When the Cd_{Hf} defect in CdI2-type hafnium disulphide is calculated with DD-RSH-CAM, the d_min(Cd–S), q = 0 is 2.48 Å, the Cd displacement from the ideal lattice site, charge state 0 is 0.56 Å, the d_min(Cd–S), q = -1 is 2.64 Å and the Cd displacement from the ideal lattice site, charge state -1 is 0.01 Å.